Calculated properties

DFT-LDA predicts that Nb2VAlN2 (space group Imm2) (remark: doubtful: the average over energy may be far from the value at the Fermi level itself, and can even change the other way) has a DOS within ~0.2 eV of EF of 0.635 states/eV per atom.
r2SCAN meta-GGA gives Nb3CrC4 (space group Pm-3m) (+2% biaxial strain in the (001) plane, other dimensions held) a DOS within ~0.2 eV of EF of 0.316 states/eV per atom, a spin polarization ratio near the Fermi energy of 1.59 %, a largest local magnetic moment (spin contribution) of 2.438 μB, an energy relative to the unstrained structure of 19.23 meV atom⁻¹ and a mean in-plane normal stress in the tension-positive convention of 13.41 GPa.
DFT (PBEsol) predicts that Ir2Pt (space group I4/mmm) has a DOS within ~0.2 eV of EF of 1.203 states/eV per atom, a mean magnitude of the group velocity on the Fermi surface of 4.912 10⁵ m/s, an orientationally averaged unscreened plasma frequency of 8.197 eV, a basal-plane Drude plasma energy ħω_p of 8.457 eV, a Drude ħω_p (c-axis component) of 7.651 eV and a bulk resistivity × MFP, directional mean of 4.331 10⁻¹⁶ Ω m².
r2SCAN meta-GGA gives MgPt6Sn (space group P4/mmm) (on the lattice of MgPt6Al) a DOS within ~0.2 eV of EF of 0.618 states/eV per atom.
DFT (PBEsol) predicts that Ru2AgCu5 (space group P4/mmm) has a DOS within ~0.2 eV of EF of 0.573 states/eV per atom.
SCAN predicts that TiO (space group P-62m) has a DOS within ~0.2 eV of EF of 0.109 states/eV per atom.
HSEsol predicts that Hf3Si (space group Pm-3m) (remark: doubtful) has a DOS within ~0.2 eV of EF of 0.532 states/eV per atom.
r2SCAN meta-GGA gives Ti3NiRh2 (space group P4/mmm) a DOS within ~0.2 eV of EF of 1.192 states/eV per atom.